First-principles data

Task: estimate the r²SCAN on HSE06 geometries result for the silicon–silicon complex (SiHf–SiHf) in hafnium silicate (I4_1/amd) (charge +2, spin 1, about C1 symmetry, nucleus: O with 1 Si at 1.70 Å and 1 Hf at 2.36 Å, with the most spin).
Answer: electric quadrupole interaction constant eQV_zz/h of O-17 -13.6 MHz and integrated spin magnetization in the atom's Voronoi volume 0.829 electrons

Q: What does DD-RSH-CAM give for a nitrogen interstitial defect (N_i) in rhombohedral BTO (remark: a lower state may be missing; this method missed its lab check)?
A: The transition level ε(+2/+3) measured from the VBM is 2.02 eV, the transition level ε(+2/+3) measured down from the CBM is 3.17 eV, the transition level ε(-1/0) measured from the VBM is 3.49 eV and the transition level ε(-1/0) measured down from the CBM is 1.71 eV.

Q: What does r²SCAN-D4/SMD//B3LYP-D4 give for the aqueous cleavage of the Si-O bond of Si(OSiH3)2(OH)-OH (a cluster model of SiO2) by F⁻ with NH4⁺ (3 further explicit waters, etchant at 1 mol/L, its parts already together, an alternative to the lowest path found, associative path) (remark: this method missed its lab check)?
A: The ΔG‡(25 °C, largest rise from reactants or any earlier minimum) is 65.7 kJ/mol.

Q: What does r²SCAN give for Ru-site Ga in amorphous Ru50Ti50 (mean over sites) (remark: this method missed its lab check; a learned potential made the glass; sites were chosen for an easy hop of the host's atom)?
A: The ΔEa vs Ru self-diffusion, vacancy hop (barrier difference − binding) is -0.15 eV.